Relaxed structures from a DFT study of Al(CH3)3 adsorbed on Al/Sc-terminated Al3Sc(111) precovered with 2.5 Me-amd per nm²

They can include metastable forms and reference structures, such as a clean host or a free molecule. Learned potentials proposed many of the starting structures, and made any amorphous part.

A slab (Al85C23H54N10Sc28), relaxed in rev-vdW-DF2 with the first 56 atoms held:
200
Lattice="15.3199 0 0 -7.66 13.2674 0 0 0 27.5" pbc="T T F"
Sc 0 0 6
Al 7.66 0 6
Al 2.736 0.948 6
Al 10.396 0.948 6
Sc 5.471 1.895 6
Al 13.131 1.895 6
Al 0.547 2.843 6
Al 8.207 2.843 6
Al 3.283 3.791 6
Sc 10.943 3.791 6
Al -1.641 4.738 6
Al 6.019 4.738 6
Sc 1.094 5.686 6
Al 8.754 5.686 6
Al -3.83 6.634 6
Al 3.83 6.634 6
Al -1.094 7.581 6
Sc 6.566 7.581 6
Al 1.641 8.529 6
Al 9.301 8.529 6
Sc -3.283 9.477 6
Al 4.377 9.477 6
Al -0.547 10.424 6
Al 7.113 10.424 6
Al -5.471 11.372 6
Sc 2.189 11.372 6
Al -2.736 12.32 6
Al 4.924 12.32 6
Al 6.019 0.316 8.364
Al 13.678 0.316 8.364
Al 1.094 1.264 8.364
Sc 8.754 1.264 8.364
Al 3.83 2.211 8.364
Al 11.49 2.211 8.364
Sc -1.094 3.159 8.364
Al 6.566 3.159 8.364
Al 1.641 4.107 8.364
Al 9.301 4.107 8.364
Sc 4.377 5.054 8.364
Al 12.037 5.054 8.364
Al -0.547 6.002 8.364
Al 7.113 6.002 8.364
Al 2.189 6.95 8.364
Sc 9.848 6.95 8.364
Al -2.736 7.897 8.364
Al 4.924 7.897 8.364
Sc 0 8.845 8.364
Al 7.66 8.845 8.364
Al -4.924 9.793 8.364
Al 2.736 9.793 8.364
Al -2.189 10.74 8.364
Sc 5.471 10.74 8.364
Al 0.547 11.688 8.364
Al 8.207 11.688 8.364
Sc -4.377 12.636 8.364
Al 3.283 12.636 8.364
Al -0.547 1.656 10.71
Sc 2.213 2.54 10.734
Al 12.566 3.464 10.735
Sc 7.694 4.4 10.687
Al 2.695 5.381 10.728
Al 5.51 6.315 10.731
Al -4.411 8.201 10.749
Al -1.69 9.186 10.75
Al 1.072 10.115 10.696
Al -3.868 11.052 10.743
Al 3.849 11.06 10.688
Al 6.544 11.985 10.678
Al -6.011 12.944 10.673
Al 1.655 12.99 10.7
Al 4.346 0.589 10.841
Al 7.108 1.57 10.754
Al 9.856 2.477 10.833
Al 4.912 3.534 10.807
Al 0.023 4.419 10.78
Al 10.382 5.398 10.773
Sc -2.177 6.317 10.778
Al 8.227 7.254 10.776
Sc 3.276 8.215 10.802
Al 6.007 9.16 10.77
Sc 8.708 10.123 10.79
Sc 12.106 0.609 10.935
Al 0.526 7.325 10.873
Sc -1.108 11.981 10.879
Sc 15.257 0.021 12.878
Sc 2.204 11.421 12.928
Al -1.641 4.527 13.025
Al 3.919 6.409 12.984
Al 7.819 0.087 13.07
Al 2.563 0.915 13.088
Al 6.118 4.788 13.068
Al 11.41 6.678 13.082
Al 9.296 8.451 13.065
Al 4.396 9.656 13.057
Al -5.488 11.491 13.079
Sc 5.443 1.953 13.174
Al 0.536 2.845 13.164
Al 8.214 2.859 13.201
Sc 10.927 3.804 13.217
Al 8.771 5.723 13.203
Sc 1.057 5.771 13.233
Sc 6.55 7.624 13.246
Al -1.115 7.709 13.175
Al 1.626 8.68 13.238
Sc -3.333 9.516 13.239
Al 10.36 0.977 13.282
Al 3.177 3.804 13.345
Al -2.832 12.348 13.29
Al -0.524 10.437 13.475
Al 7.141 10.518 13.464
Al 13.159 1.875 13.629
Al 4.927 12.329 13.587
N 4.913 0.427 14.689
N 4.043 2.735 14.739
C 3.683 1.281 14.798
N -0.528 6.846 14.944
N 1.705 7.511 14.934
H 3.683 8.199 15.139
H 11.885 4.217 15.233
H -2.585 6.514 15.213
N 6.639 8.133 15.411
N -2.878 9.68 15.413
N 7.424 10.307 15.402
N -0.686 10.425 15.437
H -4.934 9.271 15.487
H 7.879 12.346 15.487
N 13.416 1.451 15.564
H 5.794 6.228 15.572
C 0.657 6.952 15.583
H 3.807 10.761 15.623
H 1.181 11.359 15.553
N 4.81 12.59 15.565
H -1.034 12.938 15.638
Al 9.353 2.913 15.734
H -0.861 3.259 15.654
C 2.926 7.671 15.738
H 4.627 4.452 15.795
C -1.653 6.398 15.782
C 5.747 0.284 15.888
C 10.994 4.107 15.893
C 2.826 0.912 16.005
H 1.878 1.474 15.99
C 4.262 3.436 16.012
H 3.358 6.701 16.032
H -5.067 13.105 15.971
H 7.114 4.304 16.108
H -1.573 5.341 16.078
C 7.138 9.18 16.067
C -1.776 9.996 16.094
C 12.971 0.371 16.228
H 10.362 0.467 16.189
H 10.658 5.123 16.152
C 6.268 6.977 16.223
C -4.077 9.338 16.179
C 0.492 10.802 16.211
C 7.894 11.466 16.151
H 6.125 1.251 16.261
C -1.192 2.465 16.34
C 4.236 11.484 16.334
H -6.384 11.352 16.499
H 8.65 0.593 16.636
C 9.608 1.137 16.622
H 3.322 3.533 16.592
H 2.73 8.272 16.644
H 1.046 9.928 16.604
H 5.013 2.952 16.654
C 7.872 3.82 16.737
H 7.136 6.484 16.689
H -1.739 7.024 16.686
H -4.002 8.355 16.683
H -2.453 13.047 16.713
H -0.284 2.06 16.823
H 11.43 3.65 16.802
H -4.328 10.106 16.934
H 4.997 10.94 16.923
H 3.335 1.123 16.964
C 0.818 6.444 16.995
H 5.545 7.234 17.021
H 7.256 11.699 17.02
H 3.429 11.819 17.008
H 13.494 2.924 17.117
H 0.256 11.474 17.053
H 0.094 5.659 17.229
H 1.822 6.039 17.161
H 7.354 3.085 17.379
H 8.298 4.592 17.404
C 7.394 9.077 17.554
C -1.726 9.887 17.602
C 13.042 0.382 17.736
H 9.883 1.331 17.678
H 0.668 7.266 17.719
H 7.904 8.129 17.782
H -0.747 9.52 17.938
H 8.011 9.896 17.934
H -2.498 9.217 17.992
H 14.075 0.553 18.075
H 12.432 1.209 18.133
H 6.448 9.069 18.12
H -1.873 10.877 18.067
H 5.025 12.721 18.185

A slab (Al85C23H54N10Sc28), relaxed in rev-vdW-DF2 with the first 56 atoms held:
200
Lattice="15.3199 0 0 -7.66 13.2674 0 0 0 27.5" pbc="T T F"
Sc 0 0 6
Al 7.66 0 6
Al 2.736 0.948 6
Al 10.396 0.948 6
Sc 5.471 1.895 6
Al 13.131 1.895 6
Al 0.547 2.843 6
Al 8.207 2.843 6
Al 3.283 3.791 6
Sc 10.943 3.791 6
Al -1.641 4.738 6
Al 6.019 4.738 6
Sc 1.094 5.686 6
Al 8.754 5.686 6
Al -3.83 6.634 6
Al 3.83 6.634 6
Al -1.094 7.581 6
Sc 6.566 7.581 6
Al 1.641 8.529 6
Al 9.301 8.529 6
Sc -3.283 9.477 6
Al 4.377 9.477 6
Al -0.547 10.424 6
Al 7.113 10.424 6
Al -5.471 11.372 6
Sc 2.189 11.372 6
Al -2.736 12.32 6
Al 4.924 12.32 6
Al 6.019 0.316 8.364
Al 13.678 0.316 8.364
Al 1.094 1.264 8.364
Sc 8.754 1.264 8.364
Al 3.83 2.211 8.364
Al 11.49 2.211 8.364
Sc -1.094 3.159 8.364
Al 6.566 3.159 8.364
Al 1.641 4.107 8.364
Al 9.301 4.107 8.364
Sc 4.377 5.054 8.364
Al 12.037 5.054 8.364
Al -0.547 6.002 8.364
Al 7.113 6.002 8.364
Al 2.189 6.95 8.364
Sc 9.848 6.95 8.364
Al -2.736 7.897 8.364
Al 4.924 7.897 8.364
Sc 0 8.845 8.364
Al 7.66 8.845 8.364
Al -4.924 9.793 8.364
Al 2.736 9.793 8.364
Al -2.189 10.74 8.364
Sc 5.471 10.74 8.364
Al 0.547 11.688 8.364
Al 8.207 11.688 8.364
Sc -4.377 12.636 8.364
Al 3.283 12.636 8.364
Sc 12.059 0.633 10.731
Al 7.098 1.587 10.75
Al 9.851 2.497 10.709
Al 4.925 3.449 10.723
Al 12.597 3.479 10.681
Al 2.703 5.395 10.713
Al 10.391 5.363 10.674
Al 8.166 7.258 10.687
Al -1.706 9.174 10.678
Sc 8.796 10.132 10.702
Al 3.83 11.094 10.719
Sc -1.061 12.008 10.72
Al -6.028 12.996 10.749
Al 4.38 0.631 10.768
Al -0.573 1.585 10.801
Sc 2.18 2.546 10.753
Al -0.046 4.383 10.784
Sc -2.185 6.342 10.796
Al 5.42 6.255 10.823
Al 0.53 7.283 10.779
Al -4.423 8.142 10.827
Sc 3.31 8.252 10.784
Al 6.021 9.206 10.784
Al 1.093 10.082 10.823
Al -3.842 11.124 10.8
Al 6.582 12.006 10.764
Al 1.637 12.985 10.809
Sc 7.667 4.388 10.864
Sc 10.943 3.786 12.941
Al 3.41 3.859 13.003
Al 8.924 5.772 13.007
Al 9.174 8.496 13.033
Al -0.664 10.324 13.029
Al 7.162 10.484 13.034
Al 2.731 0.88 13.147
Al 10.472 1.035 13.105
Al -1.79 4.643 13.072
Sc 1.04 5.625 13.119
Al 3.678 6.597 13.116
Sc 6.532 7.575 13.11
Sc -3.343 9.463 13.147
Al -2.68 12.392 13.062
Al 7.685 0.029 13.219
Al -0.994 7.575 13.209
Al 1.672 8.592 13.239
Al 4.5 9.523 13.241
Al -5.446 11.41 13.216
Sc 2.21 11.408 13.18
Al 4.97 12.274 13.201
Sc -7.657 13.266 13.24
Sc 5.506 1.929 13.279
Al 13.132 1.88 13.297
Al 0.575 2.755 13.3
Al 5.999 4.746 13.251
Al 8.278 2.775 13.402
Al 11.473 6.6 13.356
N 0.602 4.145 14.675
C -0.644 4.99 14.749
N 6.081 6.092 14.668
N -0.311 6.442 14.701
N -3.869 8.028 14.736
N 5.192 8.396 14.716
N 1.554 9.899 14.717
N -4.68 10.36 14.678
C 0.348 10.793 14.748
N 0.775 12.223 14.668
C 4.842 6.941 14.794
C -5.079 8.919 14.759
H -6.748 12.494 15.164
N 6.064 2.156 15.419
N 8.233 2.93 15.353
H 10.035 4.004 15.383
H 4.055 1.563 15.531
H 7.783 5.35 15.647
H 4.312 11.573 15.631
H 9.166 0.601 15.748
H 2.229 3.261 15.668
H 6.031 10.061 15.699
H -4.06 12.097 15.688
Al 13.664 0.46 15.782
H -1.783 3.529 15.841
H 0.378 8.087 15.794
H 3.137 9.081 15.812
C 1.29 3.781 15.924
C -1.538 4.594 15.915
H -2.484 5.154 15.898
C 6.803 5.776 15.906
C 0.202 7.019 15.947
H -2.29 7.247 15.867
H 8.969 7.59 15.904
C 9.318 8.633 15.934
C 5.701 9.038 15.938
H 8.447 9.301 15.891
H -1.057 9.557 15.873
C -0.601 10.555 15.921
C -4.342 11.058 15.928
H -1.414 11.296 15.875
C 0.992 12.916 15.945
C -7.42 12.999 15.893
H 3.836 5.457 15.992
C 4.037 6.539 16.025
C -3.251 7.743 16.035
C 2.27 9.726 15.988
C 7.176 2.508 16.065
C 9.44 3.353 16.055
H 3.074 7.063 16.059
C 4.902 1.759 16.213
H 1.155 6.568 16.264
C 4.603 12.391 16.303
H 0.863 0.492 16.392
H 10.085 2.508 16.36
H 6.562 8.51 16.369
H 2.647 10.672 16.398
H 0.687 3.094 16.542
H 1.558 4.652 16.541
H 6.261 5.032 16.518
H 6.98 6.659 16.536
H -3.49 10.603 16.458
H 3.692 12.962 16.543
H 0.035 13.139 16.451
H -3.058 8.654 16.624
H -5.2 11.099 16.621
H 7.699 12.195 16.628
H 1.615 12.339 16.641
H -3.876 7.07 16.654
H 4.93 9.117 16.726
H 5.069 0.825 16.781
H -0.508 6.907 16.787
H 1.645 9.249 16.765
H 4.573 2.551 16.911
H 9.223 3.967 16.945
H -1.056 4.761 16.896
H 9.817 8.796 16.907
H -0.108 10.659 16.906
H 4.571 6.757 16.969
H 4.958 11.932 17.246
C 13.515 1.681 17.368
H 12.573 2.254 17.409
H -0.979 2.376 17.567
C 7.279 2.439 17.57
H 8.266 2.068 17.876
H 6.517 1.785 18.004
H 7.154 3.441 18.015
H 13.483 0.965 18.211

A slab (Al85C23H54N10Sc28), relaxed in rev-vdW-DF2 with the first 56 atoms held:
200
Lattice="15.3199 0 0 -7.66 13.2674 0 0 0 27.5" pbc="T T F"
Sc 0 0 6
Al 7.66 0 6
Al 2.736 0.948 6
Al 10.396 0.948 6
Sc 5.471 1.895 6
Al 13.131 1.895 6
Al 0.547 2.843 6
Al 8.207 2.843 6
Al 3.283 3.791 6
Sc 10.943 3.791 6
Al -1.641 4.738 6
Al 6.019 4.738 6
Sc 1.094 5.686 6
Al 8.754 5.686 6
Al -3.83 6.634 6
Al 3.83 6.634 6
Al -1.094 7.581 6
Sc 6.566 7.581 6
Al 1.641 8.529 6
Al 9.301 8.529 6
Sc -3.283 9.477 6
Al 4.377 9.477 6
Al -0.547 10.424 6
Al 7.113 10.424 6
Al -5.471 11.372 6
Sc 2.189 11.372 6
Al -2.736 12.32 6
Al 4.924 12.32 6
Al 6.019 0.316 8.364
Al 13.678 0.316 8.364
Al 1.094 1.264 8.364
Sc 8.754 1.264 8.364
Al 3.83 2.211 8.364
Al 11.49 2.211 8.364
Sc -1.094 3.159 8.364
Al 6.566 3.159 8.364
Al 1.641 4.107 8.364
Al 9.301 4.107 8.364
Sc 4.377 5.054 8.364
Al 12.037 5.054 8.364
Al -0.547 6.002 8.364
Al 7.113 6.002 8.364
Al 2.189 6.95 8.364
Sc 9.848 6.95 8.364
Al -2.736 7.897 8.364
Al 4.924 7.897 8.364
Sc 0 8.845 8.364
Al 7.66 8.845 8.364
Al -4.924 9.793 8.364
Al 2.736 9.793 8.364
Al -2.189 10.74 8.364
Sc 5.471 10.74 8.364
Al 0.547 11.688 8.364
Al 8.207 11.688 8.364
Sc -4.377 12.636 8.364
Al 3.283 12.636 8.364
Sc 12.037 0.627 10.744
Al 4.886 3.456 10.731
Al -0.059 4.381 10.695
Sc 7.629 4.445 10.716
Al 10.405 5.325 10.708
Al 2.726 5.364 10.68
Sc -2.184 6.318 10.722
Al 0.545 7.294 10.669
Al 8.163 7.266 10.685
Al -1.633 9.191 10.725
Sc 8.805 10.113 10.704
Al -6.027 12.951 10.744
Al 4.38 0.642 10.756
Al -0.576 1.579 10.793
Al 7.112 1.615 10.784
Al 9.809 2.507 10.823
Al 12.589 3.47 10.798
Al 5.393 6.27 10.823
Al -4.396 8.148 10.803
Al 6.002 9.205 10.795
Al 1.089 10.122 10.789
Al -3.838 11.104 10.81
Al 3.824 11.079 10.778
Sc -1.1 12.04 10.787
Al 6.587 11.996 10.773
Al 1.636 12.974 10.765
Sc 2.149 2.495 10.871
Sc 3.268 8.25 10.861
Sc 1.053 5.65 12.888
Al 8.872 5.742 12.943
Al -0.947 7.584 12.97
Al 9.19 8.454 13.015
Al -0.496 10.321 13.048
Al 7.17 10.449 13.027
Al 7.797 0.129 13.105
Al 2.85 0.694 13.112
Al 3.29 3.89 13.059
Sc 6.511 7.555 13.131
Sc -3.259 9.467 13.129
Al 4.994 12.242 13.139
Al 10.41 1.025 13.227
Al 13.16 1.92 13.189
Al 8.17 2.897 13.207
Sc 10.947 3.806 13.237
Al -1.616 4.724 13.2
Al 5.997 4.707 13.249
Al -3.792 6.605 13.201
Al 3.658 6.556 13.166
Sc 0.043 0.011 13.273
Sc 5.463 1.898 13.253
Al 4.443 9.502 13.323
Al -5.468 11.32 13.282
Sc 2.238 11.371 13.31
Al 0.545 2.879 13.482
Al 1.545 8.456 13.536
Al -2.398 12.291 13.55
N -3.778 7.933 14.627
N 6.09 6.05 14.679
C -5.011 8.773 14.73
N -4.673 10.237 14.72
C 4.86 6.913 14.824
N 5.205 8.373 14.754
H 10.578 5.038 15.149
N 0.22 0.462 15.443
N 5.179 1.473 15.427
N 0.729 2.716 15.418
N 2.339 10.759 15.443
N -1.872 12.512 15.446
H 4.459 3.437 15.477
H 1.425 4.684 15.462
N 1.402 8.652 15.491
H 3.214 12.66 15.466
H 7.76 5.165 15.608
H 0.21 6.941 15.566
H -2.165 7.02 15.616
H -1.15 10.547 15.568
H 7.625 11.654 15.56
Al 10.625 2.198 15.772
C 10.895 4.221 15.837
H 9.194 7.285 15.813
H 5.867 10.085 15.778
C 6.856 5.731 15.892
C -3 7.7 15.851
C 9.427 8.355 15.901
H 8.482 8.921 15.895
H -4.362 11.957 15.896
H 3.727 5.504 16.024
C 5.569 9.049 16.005
C -4.532 10.879 16.034
C 5.513 0.384 16.112
H 12.78 0.692 16.119
C 0.455 1.592 16.103
C 4.059 6.552 16.067
H 3.176 7.196 16.129
C 1.892 9.719 16.142
H 8.441 0.787 16.221
C 4.711 2.633 16.185
C 0.988 3.947 16.157
H 11.922 4.455 16.159
C -1.21 11.448 16.198
C 2.955 11.86 16.179
C 7.624 12.527 16.234
C 0.676 7.651 16.268
H -2.563 8.629 16.261
H 8.101 2.508 16.439
H 7.185 6.629 16.437
H 6.41 8.567 16.531
H -0.176 11.731 16.463
C 8.864 1.728 16.612
H 0.067 4.391 16.581
H 6.281 5.102 16.594
H -3.603 7.219 16.641
H -3.692 10.471 16.619
H -5.445 10.761 16.639
C 12.212 1.419 16.72
H 10.226 4.381 16.706
H 4.717 9.094 16.709
H 3.9 11.568 16.672
H 6.636 12.556 16.731
H 3.796 2.414 16.767
H 5.485 3.03 16.865
H 1.323 7.071 16.95
H -0.134 8.101 16.868
H 9.913 8.515 16.881
H 2.279 12.311 16.926
H 12.912 2.235 16.973
H 1.723 3.811 16.968
H 4.646 6.685 16.995
H -6.92 12.347 16.997
H -1.744 11.177 17.125
C 5.587 0.371 17.621
C 0.443 1.631 17.614
H 11.922 0.922 17.663
H 8.989 1.615 17.706
C 1.907 9.711 17.653
H 6.616 0.16 17.945
H -0.206 0.854 18.03
H 1.463 1.474 18.009
H 0.088 2.598 17.986
H 2.156 8.714 18.04
H 0.909 9.97 18.046
H -2.72 12.847 18.032
H 5.289 1.324 18.064
H 2.622 10.431 18.061

A slab (Al85C23H54N10Sc28), relaxed in rev-vdW-DF2 with the first 56 atoms held:
200
Lattice="15.3199 0 0 -7.66 13.2674 0 0 0 27.5" pbc="T T F"
Sc 0 0 6
Al 7.66 0 6
Al 2.736 0.948 6
Al 10.396 0.948 6
Sc 5.471 1.895 6
Al 13.131 1.895 6
Al 0.547 2.843 6
Al 8.207 2.843 6
Al 3.283 3.791 6
Sc 10.943 3.791 6
Al -1.641 4.738 6
Al 6.019 4.738 6
Sc 1.094 5.686 6
Al 8.754 5.686 6
Al -3.83 6.634 6
Al 3.83 6.634 6
Al -1.094 7.581 6
Sc 6.566 7.581 6
Al 1.641 8.529 6
Al 9.301 8.529 6
Sc -3.283 9.477 6
Al 4.377 9.477 6
Al -0.547 10.424 6
Al 7.113 10.424 6
Al -5.471 11.372 6
Sc 2.189 11.372 6
Al -2.736 12.32 6
Al 4.924 12.32 6
Al 6.019 0.316 8.364
Al 13.678 0.316 8.364
Al 1.094 1.264 8.364
Sc 8.754 1.264 8.364
Al 3.83 2.211 8.364
Al 11.49 2.211 8.364
Sc -1.094 3.159 8.364
Al 6.566 3.159 8.364
Al 1.641 4.107 8.364
Al 9.301 4.107 8.364
Sc 4.377 5.054 8.364
Al 12.037 5.054 8.364
Al -0.547 6.002 8.364
Al 7.113 6.002 8.364
Al 2.189 6.95 8.364
Sc 9.848 6.95 8.364
Al -2.736 7.897 8.364
Al 4.924 7.897 8.364
Sc 0 8.845 8.364
Al 7.66 8.845 8.364
Al -4.924 9.793 8.364
Al 2.736 9.793 8.364
Al -2.189 10.74 8.364
Sc 5.471 10.74 8.364
Al 0.547 11.688 8.364
Al 8.207 11.688 8.364
Sc -4.377 12.636 8.364
Al 3.283 12.636 8.364
Sc 12.036 0.627 10.745
Al 4.885 3.456 10.732
Al -0.059 4.381 10.695
Sc 7.628 4.445 10.715
Al 10.405 5.325 10.708
Al 2.726 5.363 10.68
Sc -2.184 6.318 10.722
Al 0.544 7.294 10.669
Al 8.162 7.265 10.685
Al -1.634 9.191 10.725
Sc 8.805 10.113 10.703
Al -6.027 12.951 10.744
Al 4.38 0.642 10.756
Al -0.576 1.579 10.793
Al 7.112 1.615 10.784
Al 9.808 2.506 10.823
Al 12.588 3.47 10.798
Al 5.393 6.27 10.823
Al -4.396 8.148 10.803
Al 6.001 9.204 10.795
Al 1.089 10.122 10.789
Al -3.839 11.104 10.811
Al 3.823 11.078 10.778
Sc -1.1 12.04 10.787
Al 6.586 11.995 10.772
Al 1.636 12.974 10.766
Sc 2.148 2.494 10.872
Sc 3.267 8.25 10.86
Sc 1.052 5.649 12.888
Al 8.87 5.742 12.942
Al -0.947 7.583 12.97
Al 9.189 8.453 13.014
Al -0.496 10.321 13.047
Al 7.17 10.449 13.027
Al 7.796 0.128 13.105
Al 2.849 0.694 13.112
Al 3.289 3.889 13.061
Sc 6.51 7.554 13.131
Sc -3.26 9.466 13.13
Al 4.993 12.242 13.138
Al 10.409 1.025 13.228
Al 13.16 1.921 13.188
Al 8.169 2.897 13.206
Sc 10.946 3.805 13.238
Al -1.616 4.724 13.2
Al 5.996 4.706 13.25
Al -3.793 6.605 13.2
Al 3.658 6.555 13.165
Sc 0.042 0.01 13.271
Sc 5.462 1.897 13.254
Al 4.442 9.502 13.323
Al -5.468 11.32 13.281
Sc 2.237 11.37 13.31
Al 0.543 2.879 13.488
Al 1.545 8.456 13.537
Al -2.4 12.29 13.548
N -3.779 7.931 14.627
N 6.088 6.05 14.679
C -5.013 8.772 14.729
N -4.675 10.236 14.72
C 4.859 6.913 14.824
N 5.204 8.372 14.754
H 10.57 5.038 15.149
N 0.22 0.457 15.44
N 5.182 1.469 15.428
N 0.727 2.712 15.425
N 2.34 10.762 15.445
N -1.876 12.506 15.445
H 4.461 3.432 15.48
H 1.406 4.687 15.461
N 1.401 8.655 15.492
H 3.233 12.654 15.467
H 7.757 5.162 15.61
H 0.222 6.935 15.568
H -2.166 7.02 15.617
H -1.168 10.536 15.566
H 7.624 11.65 15.563
Al 10.621 2.198 15.773
C 10.892 4.222 15.835
H 9.192 7.283 15.812
H 5.865 10.084 15.779
C 6.853 5.731 15.893
C -3.004 7.697 15.852
C 9.424 8.354 15.9
H 8.48 8.919 15.894
H -4.366 11.956 15.896
H 3.724 5.503 16.021
C 5.567 9.047 16.006
C -4.537 10.879 16.035
C 5.514 0.378 16.112
H 12.8 0.727 16.111
C 0.458 1.585 16.105
C 4.055 6.551 16.065
H 3.171 7.195 16.124
C 1.889 9.722 16.143
H 8.438 0.787 16.225
C 4.716 2.629 16.188
C 0.994 3.942 16.163
H 11.919 4.457 16.153
C -1.218 11.438 16.195
C 2.96 11.86 16.181
C 7.618 12.524 16.233
C 0.675 7.654 16.268
H -2.573 8.625 16.268
H 8.096 2.508 16.436
H 7.184 6.628 16.438
H 6.408 8.566 16.532
H -0.181 11.714 16.455
C 8.859 1.73 16.612
H 0.081 4.376 16.613
H 6.277 5.103 16.596
H -3.608 7.21 16.638
H -3.7 10.469 16.623
H -5.453 10.761 16.636
C 12.207 1.423 16.725
H 10.225 4.379 16.706
H 4.714 9.092 16.709
H 3.897 11.561 16.685
H 6.627 12.557 16.724
H 3.805 2.41 16.774
H 5.494 3.026 16.864
H -0.144 8.101 16.857
H 9.91 8.513 16.88
H 2.282 12.321 16.919
H 12.884 2.245 17.015
H 1.753 3.81 16.953
H 4.64 6.684 16.994
H 1.321 7.084 16.962
H -6.933 12.348 17.005
H -1.751 11.173 17.125
C 5.591 0.365 17.62
H 11.913 0.89 17.648
C 0.449 1.597 17.616
H 8.983 1.621 17.707
C 1.896 9.713 17.654
H 6.619 0.142 17.943
H -0.325 0.926 18.006
H 1.423 1.251 18.006
H 0.26 2.596 18.019
H 2.185 8.726 18.039
H 0.885 9.927 18.041
H -2.723 12.849 18.034
H 5.306 1.321 18.064
H 2.577 10.461 18.069
